DFT results

formula	space group	functional	result
Hf-Pd-Ag compound Hf2Pd9Ag	P4/mmm	r2SCAN	bulk modulus B_0 175 GPa
silver iridium oxide (Ag3IrO4)	P4122	r2SCAN	d_NN(Ir–O) 1.95 Å; d_NN(Ag–O) 2.13 Å
vanadium molybdenum arsenide (V6Mo5As)	Immm	r2SCAN	intraband plasma frequency 3.35 eV; Fermi velocity v_F (rms) 3.18 ×10⁵ m/s; resistivity–mean free path product (ρλ) 15.5 ×10⁻¹⁶ Ω m²; smallest principal plasma frequency 3.11 eV; ω_p,max 3.66 eV; resistivity–mean free path product along the best axis 12.8 ×10⁻¹⁶ Ω m²
CuBi2AgO2Se2	P-4m2	r2SCAN shifted to the HSE06 gap	long-wavelength refractive index 3.23; ε_inf 10.4; n at 589 nm 3.91; optical birefringence (λ → ∞) 0.119; birefringence Δn at 589 nm 0.160; E_onset (direct absorption, α = 1/μm) 1.39 eV
Cu4ZrSe4	I-42m	r2SCAN	ratio of bulk modulus to shear modulus 2.13; longitudinal elastic wave velocity (v_l) 4.30 km/s; shear-wave speed c_s 2.31 km/s; average acoustic velocity 2.58 km/s; T_D 279 K; minimum lattice thermal conductivity 0.66 W/m-K
cesium europium silver telluride (CsEuAg2Te4)	P4mm	HSE06	calculated bandgap 0.00 eV
La3Ni3Si7	Amm2	r2SCAN	bulk modulus B_0 115 GPa
BaPdCm2O5	P4/mbm	r2SCAN	m_h (∥ ab) 1.6 m₀